Computed values

Mn2Ga3CrO8 (R-3m) by r2SCAN+U -> V/N 10.8 Å^3/atom
Ca2AuP (Fm-3m) by r2SCAN -> density 5.66 g/cc, energy relative to competing phases 89 meV atom⁻¹, cohesive energy 3.78 eV per atom
NdZrCrB₆ (Pbam, orthorhombic), (010) surface plane by r2SCAN -> surface energy σ 2.57 J m-2
TaCoGe (F-43m, cubic), temperature: 300, bands: hse06, carriers: holes, doping: 19 by perturbation theory (r2SCAN) -> ε∞ (AMSET input) 18.2
LiIn₂PTe₂ (I-4m2, tetragonal), (001) surface plane by r2SCAN+rVV10 (remark: may be polar) -> surface energy σ 0.86 J m-2
Cu₃In₂AlO₆ (C2/m, monoclinic) by r2SCAN -> formation energy -1.62 eV per atom
LiBa₃GaP₂H₂S (Pmm2, orthorhombic), (013) surface plane by r2SCAN (remark: may be polar) -> surface energy σ 0.53 J m-2
Au₂Si (Fm-3m, cubic) by r2SCAN -> V/N 17.9 Å^3/atom
Fe4B6O13 (Cm) by r2SCAN+U, with HSE06's ε∞ -> top of the phonon spectrum at Γ with the LO–TO correction applied 1485 cm-1, wavenumber span over which the real part of the dielectric function ε1 is negative, within 770 to 1250 cm⁻¹ 0 cm-1
Mg2MnTi3O8 (R3m), u: 3.0, double counting: following, bands: pbesol, kelvin: 600 by PBEsol+DMFT at 600 K with U = 3 eV -> relative change in resistivity for a tenfold reduction in the assumed scattering rate 58 %
Sr3Ga2Ge4 (P31m) by r2SCAN -> shear elastic modulus 38 GPa, Young's modulus 92 GPa
CsMg₃GeSb (P4/nmm, tetragonal) by HSE06 -> calculated Eg 1.00 eV
Ba(IO₃)₂ (Pbcn, orthorhombic) by DD-r2SCANH with spin-orbit coupling -> excess of the smallest direct bandgap over the fundamental bandgap at the DD-r2SCANH level 0.12 eV
AgCuZnAlS₄ (I-4, tetragonal), wavelength: 1064, thickness: 10 by r2SCAN+rVV10 -> CIE a* -4, b* color value (+ yellow, − blue) -7, C* value in CIELAB colour space 8, solar absorptance of a flat surface 77 %, daylight transmittance at a film thickness of 10 nm 90 %, bandwidth of hyperbolic dispersion 0.00 eV
Lu4Zr3O12 (P-1) by r2SCAN -> density 7.95 g/cc, energy relative to competing phases -20 meV atom⁻¹, cohesive energy 7.39 eV per atom
Pd3CuZn5 (I4mm), (110) surface by r2SCAN -> work function Φ 4.72 eV
BaC2O5 (C2/c) by HSE06 -> calculated smallest direct gap 6.86 eV, calculated fundamental gap including spin–orbit effects 6.80 eV, density 2.86 g/cc, energy relative to competing phases 46 meV atom⁻¹
Ba4SrFeW2O12 (P2/m) by r2SCAN+U -> largest atom-resolved magnetic moment 3.52 μB, saturation magnetisation μ_0M_s 0.00 T, energy change from FM to the most stable non-FM ordering -5 meV per magnetic atom
Hf4Si3AsTe4 (P-42m) by PBEsol -> net magnetic moment μ 0.00 μB per atom
Na₃MgP (P4/nmm, tetragonal), spin-orbit: if heavy by r2SCAN -> r2SCAN resistivity of a square wire of width 8 nm at 300 K, including any spin-orbit correction 29.7 μΩ·cm
Ba2NdAlO5 (P21) by HSE06 (remark: 4f levels left out) -> calculated Eg 5.37 eV
CaSe₂ (Pa-3, cubic) by r2SCAN -> density 3.87 g/cc, energy relative to competing phases 88 meV atom⁻¹, cohesive energy 3.84 eV per atom
MgZr(BO₃)₂ (R-3, rhombohedral) by r2SCAN -> density 3.91 g/cc, energy relative to competing phases 16 meV atom⁻¹, cohesive energy 6.72 eV per atom
Ba₄In₈AsP₇ (P3m1, trigonal) by r2SCAN+rVV10 -> shear elastic modulus 34 GPa, Young's modulus 85 GPa